Computed values

We ran anisotropic Eliashberg theory in PBEsol on intermetallic LaIr2Al [R-3m] and found that its superconducting transition temperature from anisotropic Eliashberg theory is 0.8 K. We ran anisotropic Eliashberg theory in PBEsol on intermetallic InPb [I41/amd] and found that its superconducting transition temperature from anisotropic Eliashberg theory is 4.3 K. When InPb (phase not stated) is measured, the superconducting temperature is 6.65 K. We ran anisotropic Eliashberg theory in PBEsol on the yttrium iridium phosphide YIrP [P63/mmc] and found that its superconducting transition temperature from anisotropic Eliashberg theory is 7.4 K. We ran anisotropic Eliashberg theory in PBEsol on intermetallic La4Th [R-3m] and found that its superconducting transition temperature from anisotropic Eliashberg theory is 11.1 K. When intermetallic Y2Pt2Tl [P4/mbm] is calculated with anisotropic Eliashberg theory in PBEsol, the superconducting transition temperature from anisotropic Eliashberg theory is 1.1 K. When cubic palladium diselenide is calculated with anisotropic Eliashberg theory in PBEsol, the superconducting transition temperature from anisotropic Eliashberg theory is 8.3 K. We ran anisotropic Eliashberg theory in PBEsol on intermetallic LiAgAl2 [P4/mmm] and found that its superconducting transition temperature from anisotropic Eliashberg theory is 0.2 K. When AcThBiSb [R3m] is calculated with anisotropic Eliashberg theory in PBEsol, the superconducting transition temperature from anisotropic Eliashberg theory is 0.0 K.